Li2BaGeSe4 (I-42m): theory against experiment

### Density
| source | value | notes |
|---|---|---|
| r2SCAN+rVV10 | 4.41 g/cm³ | calculated |
| HSE06 | 4.34 g/cm³ | calculated |
| PBEsol | 4.498 g/cm³ | calculated |
| r²SCAN | 4.33 g/cm³ | calculated |
| PBE | 4.26 g/cm³ | calculated |
| HSEsol | 4.49 g/cm³ | calculated |
| expt. | 4.431 g/cm³ | tetragonal, calculated from X-ray cell |

### Lattice constant a
| source | value | notes |
|---|---|---|
| PBEsol | 6.957 Å | calculated |
| expt. | 6.979 Å | tetragonal |

### Band gap
| source | value | notes |
|---|---|---|
| DD-RSH-CAM with spin-orbit coupling | 2.89 eV | calculated |
| r²SCAN | 1.77 eV | calculated |
| HSE06 | 2.27 eV | calculated |
| GW (G0W0@r2SCAN) | 3.03 eV | calculated |
| PBEsol | 1.20 eV | calculated |
| r2SCAN+D3(BJ)-ATM | 1.74 eV | calculated |
| r2SCAN+rVV10 | 1.70 eV | calculated |
| HSEsol | 2.19 eV | calculated |
| PBE | 1.25 eV | calculated |
| expt. | 2.4 eV | tetragonal |

### Lattice constant c
| source | value | notes |
|---|---|---|
| PBEsol | 8.234 Å | calculated |
| expt. | 8.303 Å | tetragonal |